DFT results

According to r2SCAN+rVV10, Ba2AuBi (Fm-3m) has a formation energy of -1.0 eV/atom.
At the DFT (r2SCAN) level, V₇O₁₅ (P1, No. 1) shows a formation energy of -2.6 eV/atom.
At the DFT (r2SCAN) level, LuRu2Ge2 (I4/mmm) shows a formation energy of -0.6 eV/atom.
At the r2SCAN+rVV10 level, RbScHf₂O₆ (P3̄m1, No. 164) shows a formation energy of -3.4 eV/atom.
At the DFT (r2SCAN) level, LaYTi₂O₆ (P2₁/m, No. 11) shows a formation energy of -3.5 eV/atom.
According to r2SCANh, SbB₂O₄F (P3₁, No. 144) has a formation energy of -2.3 eV/atom.
At the DFT (r2SCAN) level, ordered In₀.₅Al₀.₅Sb (I4̄2d, No. 122) shows a formation energy of -0.3 eV/atom.
According to DFT (PBE), NdOBr (neodymium oxide bromide) (P4/nmm, No. 129) has a formation energy of -2.8 eV/atom.
At the HSEsol level, SrLu₂ZnO₅ (P3m1, No. 156) shows a formation energy of -2.9 eV/atom.
According to DFT (r2SCAN), EuSO₄ (europous sulfate) (P2₁/m, No. 11) has a formation energy of -2.3 eV/atom.
According to DFT (r2SCAN), ScTiIn2 (P4/mmm) has a formation energy of -0.4 eV/atom.
At the DFT (r2SCAN) level, ScMoOs₂B₂ (P6̄2m, No. 189) shows a formation energy of -0.6 eV/atom.